Simulation summary

rhombohedral LaAlO₃(01-12) deposited on Bi₂TeO₆(010) by r2SCAN+rVV10 → shortest distance across 2.13 Å
NaCl(100) deposited on SiO₂(001) (P4₁2₁2) by r2SCAN+rVV10 → shortest distance across 2.05 Å
Fm-3m Cu(111) on P42/mnm ZnSb2O6(100) by r2SCAN+rVV10 → shortest distance across 1.93 Å, interface dipole -1.50 eV
Pm-3m FeCo(110) on Pnma GdScO3(001) by r2SCAN+rVV10 → shortest distance across 1.88 Å, interface dipole 1.44 eV
Pt(111) deposited on BaF₂(111) by r2SCAN+rVV10 → shortest distance across 2.19 Å, interface dipole 1.05 eV
Ti₃Al(0001) deposited on GaAs(110) by r2SCAN+rVV10 → shortest distance across 2.50 Å, interface dipole 0.0594 eV
Nb₃Ge(100) deposited on Ca₄P₂O(001) by r2SCAN+rVV10 → shortest distance across 2.52 Å, interface dipole 1.40 eV
Cr₂AlC(0001) deposited on MgBr₂(0001) by r2SCAN+rVV10 → shortest distance across 2.71 Å, interface dipole 1.86 eV